DFT results

At the DFT (PBEsol) level, the (10-10) facet of α-tantalum hemicarbide (10.7 Å film) shows an E_vac − EF of 3.7 eV.